{"compound": "sulvanite NbCu3S4", "method": "HSE06", "computed minimum direct band gap [eV]": 3.135}